According to DFT-r2SCAN, SrAg2S2 in I4_1/amd has a formation energy of -1.06 eV/atom. According to DFT-HSE06, ScHg2Sn in P4/mmm has a bulk modulus in HSE06 of 69 GPa, a shear modulus in HSE06 of 28 GPa and a Young's modulus in HSE06 of 74 GPa. At the DFT-r2SCAN level, Sc2InN2 in Pmmn shows a density of 5.38 g/cm³, an energy above competing phases of 16 meV/atom, a cohesive energy of 5.73 eV/atom and a states at Fermi level of 0.11 per eV per atom. At the r2SCAN+rVV10 level, CoPt2IrTe6 in P2/m shows a largest atomic moment of 2.06 μB, a magnetisation of 0.07 T and a size of the spin polarisation at Fermi level of 14 %. At the r2SCAN+U level, La8Ti5Tc3O28 in R-3m shows a shear modulus of 89 GPa and a Young's modulus of 228 GPa. According to DFT-r2SCAN, Ta5C3 in C2/m has a density of 14.83 g/cm³, an energy above competing phases of 0 meV/atom, a cohesive energy of 8.53 eV/atom and a states at Fermi level of 0.27 per eV per atom. According to r2SCAN+rVV10, ZnGa2HfS6 in C2 has a computed least direct gap of 2.06 eV. At the r2SCAN+rVV10 level, Zr2WO7 in Pc shows a density of 6.59 g/cm³, an energy above competing phases of 34 meV/atom and a cohesive energy of 7.21 eV/atom.